At the HSE06 on r²SCAN geometries level, a Zn atom (neighbours O at 2.01, 2.02, 2.04 and 2.07 Å; H at 1.69 Å; nearest metal Ga at 2.76 Å; 1.69 Å from the defect) at interstitial H (charge -1; as H on metal; nearest metals Zn at 1.7 Å, Ga at 1.7 Å, Zn at 2.5 Å, Zn at 2.9 Å and Zn at 3.1 Å) in amorphous indium gallium zinc oxide with an atomic ratio of In:Ga:Zn = 1:3:6 (remark: such values missed their lab check; a learned potential made the glass; usually not the lowest form at this charge) shows a ⁶⁷Zn NMR quadrupolar coupling parameter C_Q of 12.6 MHz and an electric field gradient asymmetry parameter of 0.47.

At the r2SCAN level, a Zn atom (bonded to 3 O; to 4 O without the defect; 3.61 Å from the defect) at interstitial H (charge -1; as a hydroxyl; nearest metals Zn at 2.6 Å, In at 2.7 Å, Ga at 3.4 Å, Ga at 3.5 Å and Zn at 3.6 Å) in low-density amorphous InGaZnO4 (5.24 g/cm³) (remark: such values missed their lab check; a learned potential made the glass; metals trap two of the electrons, and in HSE06 such forms are almost never as stable as charge +1; includes a lasting rearrangement of the glass) shows a ⁶⁷Zn NMR quadrupolar coupling parameter C_Q of 53.0 MHz and an electric field gradient asymmetry parameter of 0.19.